Compound & Case & Method & Remark & BE(Hf 4f7/2) relative to E$_{vac}$ of the surface prior to adsorption (single-line experimental calibration) [eV] \\
\hline
surface-hydroxylated m-HfO$_2$($\bar{1}$11) (2.3 OH_t and 2.3 OH_br per nm²) & Hf atom (in C2H6HfO2; bonded to 2 O, and to 3 O of the surface) of the adsorbed product of the step O-H* + O-Hf(OMe)3* → (O)2Hf(OMe)2* + MeOH (earlier: Hf(OMe)4 monomer binds at O-H and loses OMe as MeOH), coverage 0.76 × 10¹⁴ cm⁻² & r²SCAN ΔSCF on r²SCAN+rVV10 geometries & its lab check passed, but had no case like this; its calibration, in a metal, may not carry over; the product may have lower forms; less sure for a transition metal in a compound & 21.09 \\
amorphous SiO$_2$ with 4.1 OH groups/nm² & Hf atom (in a molecule with no bond to the surface; bonded to 3 N and 5 C) of intact adsorbed HfCp(NMe2)3, coverage 0.69 × 10¹⁴ cm⁻² & r²SCAN ΔSCF on r²SCAN+rVV10 geometries & its lab check passed, but had no case like this; one small patch, and a learned potential made the glass; the surface is metastable, as it has a lower form; its calibration, in a metal, may not carry over; at best metastable, as a reacted form is lower; less sure for a transition metal in a compound & 21.34 \\